{"compound": "non-crystalline 66HfO2-20TiO2-8ZrO2-6SiO2 (mol%)", "method": "r2SCAN meta-GGA", "remark": "a learned potential made the glass", "total dielectric constant (electronic + ionic)": 20.0}
{"compound": "non-crystalline 67.7SnO2-26.5ZrO2-5.8Ga2O3 (mol%)", "method": "r2SCAN meta-GGA", "remark": "a learned potential made the glass", "total dielectric constant (electronic + ionic)": 15.7}